DFT results

Task: estimate the r2SCAN result for Ge on P's site at the In core of the 90° Shockley partial in InP in F-43m (Burgers vector 1/6⟨112⟩, line along ⟨110⟩, glide plane (111), core structure: glide set, with the double-period reconstruction, one defect per 16.7 Å of line) (remark: not checked against measurements).
Answer: transition level above the bulk valence band (0/-1, in the bulk) 0.12 eV

Task: estimate the HSE06 on r2SCAN geometries result for a vacant C site at the perfect dislocation of pure screw character in silicon carbide in F4̄3m, no. 216 (Burgers vector 1/2⟨110⟩, line along ⟨110⟩, core structure: glide set, reconstructed with a double period, one defect per 12.3 Å of line) (remark: not checked against measurements).
Answer: transition level above the bulk valence band (+1/0, in the bulk) 1.82 eV